Calculated properties

Within r2SCAN, Tl2MgO4 (thallium magnesium oxide) (space group Fd-3m, no. 227) is found to have a shear elastic modulus of 43 GPa and a tensile modulus of 116 GPa.

Within r2SCAN, the Th-Pt compound ThPt3 (space group P63/mmc, no. 194) is found to have a volume of 18.8 A^3/atom.

Within r2SCAN, NaAlC (sodium aluminum carbide) (space group P4/nmm, no. 129) is found to have a net magnetic moment μ of 0.00 μ_B/atom.

Within r2SCAN, Mo3MnSi8 (molybdenum manganese silicide) (space group C2/m, no. 12) is found to have a shear elastic modulus of 175 GPa and a tensile modulus of 409 GPa.